Computed values

surface-hydroxylated (1̄11)-oriented monoclinic HfO₂ carrying 2.3 terminally bound and 2.3 bridged OH per nm², HfCl4 adsorbed on a full inhibitor layer of aniline (bound by aniline + OH* → C6H6N* + H2O; 4.6 per nm²), less one molecule per cell,, 1.31 nm² of surface per supercell; r2SCAN+rVV10; shortest distance from the molecule's Hf to an inhibitor's C 2.80 Å; height of the precursor's Hf above the undisturbed layer's top heavy atom 1.5 Å; net Bader charge of the adsorbed molecule -0.08 e
bare (0001) face of ruthenium, reaction C2H5S* → C2H5* + S* at a full inhibitor layer of diethyl sulfide (bound by Et2S → C2H5S* + C2H5*; 2.5 per nm²), 1.57 nm² of surface per supercell; RPBE//r2SCAN+rVV10 (remark: r2SCAN+rVV10 missed its lab check on layers' densities and losses); activation barrier 0.73 eV
amorphous SiO2 with 4.1 OH per nm², H2 adsorbed on a full inhibitor layer of dichlorodimethylsilane (bound by SiMe2Cl2 + H* → SiC2H6Cl* + HCl; 2.8 per nm²), 1.45 nm² cell; r2SCAN+rVV10 (remark: one patch of a glass that a learned potential made; the slab has a lower form); shortest distance from the molecule's H to the surface's Cl 3.00 Å; net Bader charge of the adsorbed molecule 0.00 e
TiN(100) (clean surface), reaction SiMe2(C2H4CF3)(NMe2) → C7H15F3NSi* + H* (by C-H scission, on the surface's metal atoms; SiMe2(C2H4CF3)(NMe2) = (dimethylamino)dimethyl(3,3,3-trifluoropropyl)silane), 1.16 nm² of surface per supercell; RPBE//r2SCAN+rVV10 (remark: not checked against measurements); reaction energy (from the separated reactants to the adsorbed products) 1.55 eV
bare amorphous Al2O3, reaction Ru(tmm)(CO)3 → Ru(tmm)(CO)2* + CO (Ru(tmm)(CO)3 = tricarbonyl(trimethylenemethane)ruthenium), 1.11 nm² cell; r2SCAN+rVV10 (remark: one patch of a glass that a learned potential made); desorption energy of the gaseous product 0.24 eV
(110) face of molybdenum with a half monolayer of atomic oxygen adsorbed in threefold hollow positions (2×1 periodicity), tricarbonyl(trimethylenemethane)ruthenium adsorbed on a full inhibitor layer of butanethiol (bound by BuSH → C4H9S* + ½ H2; 5.0 per nm²), less one molecule per cell,, 1.82 nm² of surface per supercell; transition-state theory on optB88-vdW//r2SCAN+rVV10 (remark: not checked against measurements; the reference layer relaxed to a lower form; with estimated vibrations); log10 of the rate constant of molecular desorption in s⁻¹ (150 °C) 11.4; log10 of the rate constant of molecular desorption in s⁻¹ (250 °C) 12.6
bare (110) face of tungsten, HfCl4 adsorbed on a full inhibitor layer of CF3C2H4SH (bound by CF3C2H4SH → C3H4SF3* + ½ H2; 6.1 per nm²), less one molecule per cell,, 1.48 nm² of surface per supercell; r2SCAN+rVV10 (remark: not checked against measurements; the reference layer relaxed to a lower form); molecular adsorption energy (negative if bound) -0.39 eV
hydroxylated rutile-type SnO₂(110) with 4.7 μ1-OH and 4.7 μ2-OH per nm², reaction O-H* + Ru(EtCp)2 → O-Ru(EtCp)* + EtCpH (Ru(EtCp)2 = bis(ethylcyclopentadienyl)ruthenium) at a full inhibitor layer of (dimethylamino)trimethylsilane (bound by SiMe3(NMe2) + H* → SiC3H9* + C2H7N; 2.3 per nm²), surface cell area 1.29 nm², p = 10 Pa; transition-state theory on r2SCAN+rVV10 (remark: not checked against measurements; from a constrained structure, not a true saddle; its electronic state is in doubt; sensitive to the slab's thickness; with estimated vibrations); Arrhenius activation energy of the reaction from the adsorbed state (250 °C) 5.84 eV; log10 of the prefactor of the reaction from the adsorbed state in s⁻¹ (250 °C) 14.4; log10 of the rate constant of the reaction from the adsorbed state in s⁻¹ (250 °C) -41.9; log10 of the reaction probability per collision (250 °C) -56.3
bare cubic TaN(100), distorted, tricarbonyl(cycloheptatriene)molybdenum adsorbed, 1.54 nm² cell, gas at 10 Pa; transition-state theory on rev-vdW-DF2//r2SCAN+rVV10 (remark: not checked against measurements; a structure isn't fully relaxed; its electronic state is in doubt; the adsorbed molecule has a nearly broken bond; the ideal slab's distortion is peculiar to this cell); log10 of the equilibrium fractional coverage by the intact molecule, ignoring reactions (250 °C) 0.0
AlN(0001), with NH2 on three in four of the top Al atoms and NH3 on the rest, carrying the product of N-H* + Ru(dmpd)2 → N-Ru(dmpd)* + Hdmpd, reaction Ru(dmpd)* + H2 → RuH* + Hdmpd, 1.00 nm² of surface per supercell; r2SCAN+rVV10 (remark: not checked against measurements; a structure isn't fully relaxed; the polar slab has an unscreened field; the precursor's own reaction is doubtful; the reference surface relaxed to a lower form); reaction energy (from the separated reactants to the separated products) 3.13 eV; desorption energy of the gaseous product 2.71 eV
H-terminated Si(110) (one H per top-layer Si atom), reaction Si-H* + Ge2H6 → Si-GeH3* + GeH4, 1.25 nm² of surface per supercell; ωB97M-V//r2SCAN+rVV10 (remark: r2SCAN+rVV10 missed its lab check on barriers; a lower path may exist); activation barrier (from the adsorbed state) 2.89 eV; transition-state energy (relative to the separated reactants) 2.57 eV
amorphous WO3 with 4.1 OH per nm² (a model of tungsten's native oxide), carrying the product of Ru(PhEt)(Et-chd) → Ru(PhEt)* + Et-chd, reaction Ru(PhEt)* + H2 → Ru(H2)* + PhEt, surface cell area 1.46 nm², p = 10 Pa; transition-state theory on r2SCAN+rVV10 (remark: not checked against measurements; a lower path may exist; a spin crossing wasn't calculated; one patch of a glass that a learned potential made; the adsorbed product is no minimum; the precursor's own reaction is doubtful; the products lie above the transition state; the saddle covers only an earlier part of the step); log10 of the net rate per site in s⁻¹, ignoring competing reactions (150 °C) -17.8; log10 of the net rate per site in s⁻¹, ignoring competing reactions (250 °C) -12.8; log10 of the net rate per site in s⁻¹, ignoring competing reactions (350 °C) -9.4; log10 of the net rate per site in s⁻¹, ignoring competing reactions (450 °C) -7.1
β-Si₃N₄(0001) with Si-H and NH surface densities of 6.0 and 6.0 nm⁻², reaction Si-H* + HfCp(NMe2)3 → Si-Hf(C5H5)(NMe2)2* + HNMe2 (HfCp(NMe2)3 = (cyclopentadienyl)tris(dimethylamido)hafnium), surface cell area 1.50 nm², p = 10 Pa; transition-state theory on rev-vdW-DF2//r2SCAN+rVV10 (remark: this method missed its lab check on sticking probabilities; a lower path may exist; with estimated vibrations); log10 of the net rate per site in s⁻¹, ignoring competing reactions (150 °C) -21.6; log10 of the net rate per site in s⁻¹, ignoring competing reactions (250 °C) -18.5; log10 of the net rate per site in s⁻¹, ignoring competing reactions (350 °C) -16.4; log10 of the net rate per site in s⁻¹, ignoring competing reactions (450 °C) -14.9
Cu native-oxide surrogate, Cu₂O(100) with 5.6 bridging OH per square nanometer, reaction O-H* + MoO2(acac)2 → O-MoO(OH)(acac)2* (MoO2(acac)2 = bis(acetylacetonato)dioxomolybdenum), 1.43 nm² of surface per supercell; HSE06-D3(BJ)//r2SCAN+rVV10 (remark: r2SCAN+rVV10 missed its lab check on barriers; a higher saddle may lie on the way; an unconfirmed saddle; crowded by its periodic images; its electronic state is in doubt); activation barrier (from the adsorbed state) 1.35 eV
bare (111) face of copper, dicarbonyl(cyclopentadienyl)cobalt adsorbed, 0.88 nm² of surface per supercell; transition-state theory on optB88-vdW//r2SCAN+rVV10 (remark: not checked against measurements; a structure isn't fully relaxed); Arrhenius activation energy of molecular desorption (250 °C) 0.89 eV; log10 of the rate constant of molecular desorption in s⁻¹ (150 °C) 7.1; log10 of the rate constant of molecular desorption in s⁻¹ (250 °C) 9.1; log10 of the rate constant of molecular desorption in s⁻¹ (350 °C) 10.5; log10 of the rate constant of molecular desorption in s⁻¹ (450 °C) 11.4
(2×1)-reconstructed Si₀.₅Ge₀.₅(100) with each dimer atom capped by one Cl, reaction Cl* + PH2(tBu) → H* + PH(tBu)Cl (PH2(tBu) = (tert-butyl)phosphine), 1.22 nm² of surface per supercell; r2SCAN+rVV10 (remark: one random arrangement of the alloy); P-Cl distance at the transition state (a bond that the reaction forms) 2.85 Å; H-Ge distance at the transition state (a bond that the reaction forms) 1.67 Å; P-H distance at the transition state (a bond that the reaction breaks) 1.77 Å; lower bound on the transition state's imaginary frequency 374 cm-1